Calculated properties

r²SCAN+rVV10 predicts that ordered Sn0.25Ge0.75I2 (R-3m, No. 166) has an E above hull of 9 meV/atom, a cohesive energy Ec of 2.63 eV atom⁻¹, a D_calc of 5.04 g cm⁻³ and an E_form (SOC) of -0.339 eV atom⁻¹.

r²SCAN+U gives Rh2CuO6 (P4_2/mnm, No. 136) an E above hull of 81 meV/atom and a D_calc of 6.62 g cm⁻³.